We ran r2SCAN meta-GGA on NiMn [R-3m] (remark: doubtful) and found that its electronic DOS in a window of about ±0.2 eV centered on the Fermi energy is 1.538 states/eV per atom and its average band velocity magnitude at E_F is 2.945 10⁵ m/s. When a two-dimensional structure of InSbTe3 (in-plane strain: +0.8%, biaxial) is calculated with DFT (PBEsol), the average nearest-neighbor distance is 2.960 angstrom, the z_max − z_min of the atomic positions is 6.997 angstrom, the d_min(Te–first shell) is 2.862 angstrom and the maximum distance from Te to its first-shell neighbors is 3.128 angstrom. When ordered GaSe0.75S0.25 [P3m1] is calculated with PBE+D3(BJ), the unit-cell edge length a is 3.740 angstrom, the c-axis lattice parameter is 15.77 angstrom, the calculated density is 4.761 g/cm³ and the average nearest-neighbor distance is 2.445 angstrom. In experiments on unstrained Fe4N (Pm-3m), the ordered moment is 2 μB (for Fe, face-centre site). When tetrairon nitride [Pm-3m] (under uniaxial strain of +1% in the [001] direction) is calculated with DFT (PBE), the electronic DOS in a window of about ±0.2 eV centered on the Fermi energy is 0.866 states/eV per atom, the spin polarisation in the vicinity of the Fermi level is -67.31 % and the largest local spin magnetic moment μ_spin is 2.946 Bohr magnetons. We ran SevenNet-l3i5 (machine-learned potential) on ZrVN2 [P-3m1] ((0001)-plane biaxial strain: -4.5%) and found that its lowest optical phonon frequency at Γ (imaginary shown as negative) is 148.3 cm-1. When spinel manganese thiochromite is calculated with r2SCAN+rVV10 (remark: not the ground state), the electron effective mass is 0.57 m_0. When ScGaO3 [R3c] is calculated with DFT (PBEsol), the calculated density is 5.108 g/cm³, the average nearest-neighbor distance is 1.959 angstrom, the unit-cell edge length a is 5.164 angstrom, the c-axis lattice parameter is 13.74 angstrom and the ⟨d⟩ from the Sc site to its 6 NNs is 2.109 angstrom. We ran MACE-MPA-0+D3(BJ) (machine-learned potential) on Mg7SiN6 [Ibam] ((001)-plane biaxial strain: +1.6%) and found that its strain energy is 4.167 meV atom⁻¹ and its average in-plane stress (tensile positive) is 3.710 GPa. We ran DFT (PBEsol) on AgAuMn2As2 [P-4m2] and found that its electronic DOS in a window of about ±0.2 eV centered on the Fermi energy is 0.459 states/eV per atom, its spin polarisation in the vicinity of the Fermi level is -14.57 % and its largest local spin magnetic moment μ_spin is 3.483 Bohr magnetons. We ran PBE+D3(BJ) on HfMoS4 [Pm] (at the lattice parameters of WMoS4) and found that its average nearest-neighbor distance is 2.416 angstrom and its ⟨d⟩ from the Hf site to its 6 NNs is 2.484 angstrom. We ran PBE+D4 on ordered Mg0.75Zn0.25O [P-6m2] and found that its heat of formation is -2.41 eV/atom. When Mg2Cd2Se3Te [Cm] ((001)-plane biaxial strain: -1.2%) is calculated with HSE06@PBE, the calculated smallest direct gap is 1.706 eV. We ran MS2 on a sheet of BN (+1.5% biaxial strain in its plane) and found that its strain energy is 12.97 meV atom⁻¹ and its mean normal membrane stress (tension positive) is 5.195 N/m. When Ge5C3 [Amm2] is calculated with GFN1-xTB (tight binding), the cell volume per atom is 15.7 Å³/atom. When a sheet of BiSbSeTe2 is calculated with revPBE (remark: doubtful), the electron affinity χ is 4.35 eV. Measurements on Ni3Fe (Pm-3m) find an ordered moment of 3.1 μB (single crystal, for Fe, 300 K, atomically ordered, neutron scattering). When L12 Ni3Fe is calculated with rev-vdW-DF2, the electronic DOS in a window of about ±0.2 eV centered on the Fermi energy is 0.795 states/eV per atom, the spin polarisation in the vicinity of the Fermi level is -61.16 % and the largest local spin magnetic moment μ_spin is 2.828 Bohr magnetons. As measured, ScN (Fm-3m) has a Debye temperature of 721 K. When zinc-blende ScN [F-43m] is calculated with MACE-MPA-0 (machine-learned potential), the polycrystalline longitudinal elastic wave velocity v_l is 7.680 km/s, the transverse acoustic velocity v_T in polycrystalline form is 3.498 km/s and the Θ_D (elastic) is 478.9 K. We ran MACE-MPA-0 (machine-learned potential) on MgCd2 [C2/m] (+2% biaxial strain in the (001) plane) and found that its cell volume per atom is 22.3 Å³/atom. When InVC2 [P3m1] (P3m1 chemical order, 10% hetero-pairs) is calculated with DFT (PBE) (remark: doubtful: a label or description may not fit the structure that was computed), the electronic DOS in a window of about ±0.4 eV centered on the Fermi energy is 0.561 states/eV per atom and the energy per atom referenced to the P3m1-ordered phase with 20% unlike pairs is 13.39 meV atom⁻¹. When Na2Mn3VO8 [R-3m] (at 4 GPa) is calculated with DFT-LDA, the net spin moment is 0.66 μ_B/atom. We ran DFT (PBEsol) on quartz (silicon dioxide) [P3121] (+2.4% (0001) biaxial strain, out-of-plane dimension fixed) (remark: doubtful) and found that its harmonic mean of the directional hole effective masses is 3.515 m_0. When TaSnS4 [P-6m2] is calculated with PBE+D3(BJ), the cell volume per atom is 20.3 Å³/atom. We ran DFT (PBEsol) on YNiBi [F-43m] (on the lattice of YPtBi) (remark: doubtful: the smearing may have much effect on the result) and found that its lowest optical phonon frequency at Γ (imaginary shown as negative) is 113.9 cm-1. We ran DFT-LDA on Ba2ZrTiO6 [P4/mmm] (under uniaxial strain of -1% in the [110] direction) and found that its unit-cell edge length a is 4.050 angstrom, its c-axis lattice parameter is 8.075 angstrom, its calculated density is 6.390 g/cm³, its average nearest-neighbor distance is 2.150 angstrom, its d_min(Zr–first shell) is 2.025 angstrom and its maximum distance from Zr to its first-shell neighbors is 2.114 angstrom.